Crystal, Symmetry, Case, Theory, Remark, Result
Ag2Ga2S3Te, C2, conduction-band electrons, HSE06+SOC, -, Seebeck coefficient at 900 K and a carrier concentration of 1e+18 cm⁻³ -414 uV/K; Seebeck coefficient at 900 K and a carrier concentration of 1e+19 cm⁻³ -223 uV/K; Seebeck coefficient at 900 K and a carrier concentration of 1e+20 cm⁻³ -81 uV/K
Cu2HgSe2SiTe2, C2, conduction-band electrons, r²SCAN+SOC, "The undoped crystal's own electrons and holes change the coefficient by 10 μV/K or more up to 10¹⁸ per cm³ at 600 K and up to 10¹⁹ at 900 K, and the second set's often at heavier doping and lower temperature too. Those values hang on the gap, and on giving electrons and holes the same relaxation time. r2SCAN usually makes a gap too narrow. HSE06 gives these bands a gap of 0.76 eV", Seebeck coefficient at 900 K and a carrier concentration of 1e+18 cm⁻³ -145 uV/K; Seebeck coefficient at 900 K and a carrier concentration of 1e+19 cm⁻³ -208 uV/K; Seebeck coefficient at 900 K and a carrier concentration of 1e+20 cm⁻³ -149 uV/K
Ca3Ge5O14Zn, P321, holes, r²SCAN+SOC, "The holes are so heavy that they may hop rather than move in bands, which the calculation assumes", Seebeck coefficient at 900 K and a carrier concentration of 1e+18 cm⁻³ 815 uV/K; Seebeck coefficient at 900 K and a carrier concentration of 1e+19 cm⁻³ 616 uV/K; Seebeck coefficient at 900 K and a carrier concentration of 1e+20 cm⁻³ 417 uV/K; Seebeck coefficient at 900 K and a carrier concentration of 1e+21 cm⁻³ 214 uV/K
BaGa2Se4, Cccm, holes, r²SCAN+SOC, -, Seebeck coefficient at 900 K and a carrier concentration of 1e+18 cm⁻³ 704 uV/K; Seebeck coefficient at 900 K and a carrier concentration of 1e+19 cm⁻³ 506 uV/K; Seebeck coefficient at 900 K and a carrier concentration of 1e+20 cm⁻³ 312 uV/K; Seebeck coefficient at 900 K and a carrier concentration of 1e+21 cm⁻³ 131 uV/K
AuSrTe3Y, P21/m, holes, r²SCAN+SOC, "The undoped crystal's own electrons and holes change the coefficient by 10 μV/K or more up to 10¹⁸ per cm³ at 600 K and up to 10¹⁹ at 900 K, and the second set's often at heavier doping and lower temperature too. Those values hang on the gap, and on giving electrons and holes the same relaxation time. r2SCAN usually makes a gap too narrow. HSE06 gives these bands a gap of 0.79 eV", Seebeck coefficient at 900 K and a carrier concentration of 1e+18 cm⁻³ 21 uV/K; Seebeck coefficient at 900 K and a carrier concentration of 1e+19 cm⁻³ 308 uV/K; Seebeck coefficient at 900 K and a carrier concentration of 1e+20 cm⁻³ 188 uV/K; Seebeck coefficient at 900 K and a carrier concentration of 1e+21 cm⁻³ 57 uV/K
BaP2Si2, P42mc, conduction-band electrons, r²SCAN+SOC, "The undoped crystal's own electrons and holes change the coefficient by 10 μV/K or more up to 10¹⁸ per cm³ at 900 K, and the second set's often at heavier doping and lower temperature too. Those values hang on the gap, and on giving electrons and holes the same relaxation time. r2SCAN usually makes a gap too narrow. HSE06 gives these bands a gap of 1.33 eV", Seebeck coefficient at 900 K and a carrier concentration of 1e+18 cm⁻³ -620 uV/K; Seebeck coefficient at 900 K and a carrier concentration of 1e+19 cm⁻³ -497 uV/K; Seebeck coefficient at 900 K and a carrier concentration of 1e+20 cm⁻³ -301 uV/K; Seebeck coefficient at 900 K and a carrier concentration of 1e+21 cm⁻³ -116 uV/K
BiHfRh, F-43m, conduction-band electrons, r²SCAN+SOC, "The undoped crystal's own electrons and holes change the coefficient by 10 μV/K or more up to 10¹⁸ per cm³ at 600 K and up to 10¹⁹ at 900 K, and the second set's often at heavier doping and lower temperature too. Those values hang on the gap, and on giving electrons and holes the same relaxation time. HSE06 gives these bands a gap of 0.76 eV", Seebeck coefficient at 900 K and a carrier concentration of 1e+18 cm⁻³ -157 uV/K; Seebeck coefficient at 900 K and a carrier concentration of 1e+19 cm⁻³ -301 uV/K; Seebeck coefficient at 900 K and a carrier concentration of 1e+20 cm⁻³ -190 uV/K; Seebeck coefficient at 900 K and a carrier concentration of 1e+21 cm⁻³ -146 uV/K
thortveitite-type Ge2O7Sc2, -, conduction-band electrons, r²SCAN+SOC, -, Seebeck coefficient at 900 K and a carrier concentration of 1e+18 cm⁻³ -786 uV/K; Seebeck coefficient at 900 K and a carrier concentration of 1e+19 cm⁻³ -587 uV/K; Seebeck coefficient at 900 K and a carrier concentration of 1e+20 cm⁻³ -390 uV/K; Seebeck coefficient at 900 K and a carrier concentration of 1e+21 cm⁻³ -202 uV/K
O15Sr5Ta4, P-3m1, conduction-band electrons, HSE06+SOC, -, Seebeck coefficient at 900 K and a carrier concentration of 1e+18 cm⁻³ -709 uV/K; Seebeck coefficient at 900 K and a carrier concentration of 1e+19 cm⁻³ -511 uV/K; Seebeck coefficient at 900 K and a carrier concentration of 1e+20 cm⁻³ -318 uV/K; Seebeck coefficient at 900 K and a carrier concentration of 1e+21 cm⁻³ -154 uV/K
InS, Pnnm, conduction-band electrons, r²SCAN+SOC, -, Seebeck coefficient at 900 K and a carrier concentration of 1e+18 cm⁻³ -594 uV/K; Seebeck coefficient at 900 K and a carrier concentration of 1e+19 cm⁻³ -397 uV/K; Seebeck coefficient at 900 K and a carrier concentration of 1e+20 cm⁻³ -210 uV/K; Seebeck coefficient at 900 K and a carrier concentration of 1e+21 cm⁻³ -105 uV/K
Cl2FTb, C2/c, conduction-band electrons, r²SCAN+SOC, -, Seebeck coefficient at 900 K and a carrier concentration of 1e+18 cm⁻³ -798 uV/K; Seebeck coefficient at 900 K and a carrier concentration of 1e+19 cm⁻³ -600 uV/K; Seebeck coefficient at 900 K and a carrier concentration of 1e+20 cm⁻³ -402 uV/K; Seebeck coefficient at 900 K and a carrier concentration of 1e+21 cm⁻³ -209 uV/K
Au2F6Pd, P-1, holes, HSE06+SOC, "The holes are so heavy that they may hop rather than move in bands, which the calculation assumes", Seebeck coefficient at 900 K and a carrier concentration of 1e+18 cm⁻³ 825 uV/K; Seebeck coefficient at 900 K and a carrier concentration of 1e+19 cm⁻³ 627 uV/K; Seebeck coefficient at 900 K and a carrier concentration of 1e+20 cm⁻³ 429 uV/K; Seebeck coefficient at 900 K and a carrier concentration of 1e+21 cm⁻³ 228 uV/K
Al2AsSb, P-4m2, holes, r²SCAN+SOC, "The undoped crystal's own electrons and holes change the coefficient by 10 μV/K or more up to 10¹⁸ per cm³ at 900 K, and the second set's often at heavier doping and lower temperature too. Those values hang on the gap, and on giving electrons and holes the same relaxation time. r2SCAN usually makes a gap too narrow. HSE06 gives these bands a gap of 1.14 eV", Seebeck coefficient at 900 K and a carrier concentration of 1e+18 cm⁻³ 598 uV/K; Seebeck coefficient at 900 K and a carrier concentration of 1e+19 cm⁻³ 427 uV/K; Seebeck coefficient at 900 K and a carrier concentration of 1e+20 cm⁻³ 247 uV/K; Seebeck coefficient at 900 K and a carrier concentration of 1e+21 cm⁻³ 115 uV/K
O8Pt3Zn2, C2/m, conduction-band electrons, r²SCAN+SOC, -, Seebeck coefficient at 900 K and a carrier concentration of 1e+18 cm⁻³ -764 uV/K; Seebeck coefficient at 900 K and a carrier concentration of 1e+19 cm⁻³ -566 uV/K; Seebeck coefficient at 900 K and a carrier concentration of 1e+20 cm⁻³ -368 uV/K; Seebeck coefficient at 900 K and a carrier concentration of 1e+21 cm⁻³ -172 uV/K
Nb2O7Sr2, Cmc21, holes, HSE06+SOC, -, Seebeck coefficient at 900 K and a carrier concentration of 1e+18 cm⁻³ 809 uV/K; Seebeck coefficient at 900 K and a carrier concentration of 1e+19 cm⁻³ 611 uV/K; Seebeck coefficient at 900 K and a carrier concentration of 1e+20 cm⁻³ 413 uV/K; Seebeck coefficient at 900 K and a carrier concentration of 1e+21 cm⁻³ 220 uV/K
C6H5NO7PbS, P-1, holes, HSE06+SOC, -, Seebeck coefficient at 900 K and a carrier concentration of 1e+18 cm⁻³ 716 uV/K; Seebeck coefficient at 900 K and a carrier concentration of 1e+19 cm⁻³ 518 uV/K; Seebeck coefficient at 900 K and a carrier concentration of 1e+20 cm⁻³ 319 uV/K; Seebeck coefficient at 900 K and a carrier concentration of 1e+21 cm⁻³ 116 uV/K